compound  symmetry  system  functional  remark  work function [eV]  experiment
C54 TiGe2  Fddd  (001) surface, 11.0 Å film  revPBE  -  3.99  -
ZrSe₃  No. 11  2D form, 2-layer-thick film  DFT (PBE)  -  5.15  -
Pt2GeSi  P21/m  (010) surface, 5.5 Å film  DFT (PBEsol)  -  4.82  -
(010) monoclinic NbTe₂ surface  -  5.4 Å thick  DFT (PBEsol)  -  5.15  -
(110) CuSn₄ surface  No. 68  11.1 Å thick  DFT (PBEsol)  -  4.21  -
MoTe₂  -  Bi on the Mo site in a sheet, 12.5% Bi doping  DFT (PBEsol)  -  4.71  -
(010) ordered PdSi₀.₅Ge₀.₅ surface  No. 26  6.2 Å thick  r2SCAN meta-GGA  -  4.27  -
GeSb₂Se₂Te₂  No. 160  2D form, 2-layer-thick film  rev-vdW-DF2  doubtful  5.91  -
blue gold (AuIn₂)  -  (111) surface plane, 11.3 Å thick  r2SCAN meta-GGA  -  4.17  -
(0001) A7 Sb surface  -  7.4 Å thick  PW91+SOC  doubtful  4.36  Sb (R-3m): work function 4.7 eV
Pd2TeS3  P21  (001) surface, 12.4 Å film  r2SCAN meta-GGA  doubtful: the cells may differ in a second way, such as a distortion that only some of them made, so their differences needn't come from the stated change  4.86  -
(010) Ti₂CrN₃ surface  No. 71  8.3 Å thick  r2SCAN meta-GGA  -  3.17  -